DFT results

DFT (LDA) run on Co3 Cu3 Fe1 Nb1 in P-4m2, #115 finished: mean density of states in a window of roughly ±0.2 eV centred on EF = 0.588 states/eV per atom, spin polarisation near the Fermi level = -65.13 %, largest local magnetic moment (spin contribution) = 2.759 μB
MACE-MPA-0 (machine-learned potential) run on Ni1 Si4 Ti1 Zr2 in Pm, #6, -4.5% equibiaxial strain in (100) finished: E_strain = 48.33 meV atom⁻¹, average of the two in-plane principal stresses (tension taken as positive) = -12.14 GPa
DFT (PBE) run on Hf2 N6 Ti1 Zr3 in Cm, #8, +0.5% equibiaxial strain in (001) finished: mean density of states in a window of roughly ±0.4 eV centred on EF = 0.349 states/eV per atom
r2SCAN+rVV10 run on MoSSe in P-3m1 (remark: doubtful: it includes the strain energy of another functional's geometry) finished: E_form = -0.89 eV per atom
DFT (PBE) run on Ge3 Ni1 P3 in P21, #4 finished: net magnetization = 0.00 Bohr magnetons per atom
WC run on orthorhombic NiGe in Pnma, #62, -3% biaxial strain parallel to (010), zero out-of-plane strain finished: mean density of states in a window of roughly ±0.2 eV centred on EF = 0.284 states/eV per atom
DFT (r2SCAN) run on AgSbTe2 in R-3m finished: mean density of states in a window of roughly ±0.2 eV centred on EF = 0.235 states/eV per atom, mean Fermi speed = 6.779 10⁵ m/s
DFT (PBEsol) run on F1 O1 V1 in P21/c, #14 finished: mean atomic volume = 10.0 Å³/atom
DFT (PBEsol) run on Bi1 In1 Se3, 2D form finished: a-axis lattice constant = 4.030 Å, mean nearest-neighbour distance = 2.781 Å, z_max − z_min of the atomic positions = 6.645 Å
GFN1-xTB (tight binding) run on InGa4AlN6 in Cm, +1% uniaxial strain along [100] finished: E_strain = 0.507 meV atom⁻¹, σ (uniaxial, tension positive) = 1.213 GPa
DFT (PBEsol) run on Pt1 Se4 Sn1, 2D form, -1.5% in-plane biaxial strain finished: conduction band minimum below the vacuum level = 4.70 eV
HSE06@PBE run on antifluorite Be2C, [110] axis strained uniaxially by +3% finished: theoretical direct band gap = 4.680 eV